DFT results

At the harmonic transition-state theory on optB88-vdW//rev-vdW-DF2 level, the reaction CH3C(CH2)C(CH3)CH3* → dmbd* + H* on Ru(0001) (dmbd: 2,3-dimethylbutadiene) (remark: the same calculation in rev-vdW-DF2 missed its lab check on barriers) shows a log₁₀ of the forward rate constant kf (s⁻¹) at 200 °C of 9.9, a log₁₀ of the forward rate constant kf (s⁻¹) at 300 °C of 10.4, a log₁₀ of the forward rate constant kf (s⁻¹) at 400 °C of 10.7 and a log10 kb (s⁻¹ per site, unit coverages) at 300 °C of 5.6.